harmonic transition-state theory on rev-vdW-DF2 predicts that the elementary step *N$_{2}$H$_{4}$ → 2 *NH$_{2}$ on Mo(110) in the presence of 3.6 preadsorbed PF$_{3}$ species per nm² (surface cell area 1.12 nm²) (remark: this method missed its lab check on clean surfaces' barriers; any barrier to entering the layer is left out) has a log10 of the reactive uptake coefficient at 300 °C, excluding site blocking by the layer of 0.0.
harmonic transition-state theory on rev-vdW-DF2 predicts that the reaction Ru(CH2CHCH2)2(cod)* → Ru(CH2CHCH2)(CH2CCH2)(cod)* + H* on Ru(0001) precovered with 1.9 CH2CHCH2 per nm² (1.59 nm² cell, cod: 1,5-cyclooctadiene) (remark: this method missed its lab check on clean surfaces' barriers; any barrier to entering the layer is left out; may be too fast, as any rise to the separated fragments isn't counted) has a log10 of the reactive uptake coefficient at 300 °C, excluding site blocking by the layer of 0.0.
harmonic transition-state theory on RPBE//rev-vdW-DF2 predicts that the reaction SiH3Cl* → SiH3* + Cl* on Si-terminated NbSi2(10-12) precovered with 7.8 CH3O per nm² (1.53 nm² cell) (remark: the saddle has no imaginary mode on a rigid slab; the surface itself rearranges; the layer rearranges into a higher form than its reference, and a lower one may exist; the barrier may be too low, as DFT didn't follow the whole path) has a log10 of the reactive uptake coefficient at 300 °C, excluding site blocking by the layer of -31.9.
harmonic transition-state theory on r2SCAN+rVV10//rev-vdW-DF2 predicts that the reaction CH3OH* → CH2OH* + H* on Rh(211) precovered with 1.7 acac per nm² (1.78 nm² cell, acac: acetylacetonate) (remark: the same calculation in rev-vdW-DF2 missed its lab check on clean surfaces' barriers; the barrier may be too high, as the path starts above the reactants' lowest state; any barrier to entering the layer is left out; the slab's lower magnetic state isn't used) has a log10 of the reactive uptake coefficient at 300 °C, excluding site blocking by the layer of 0.0.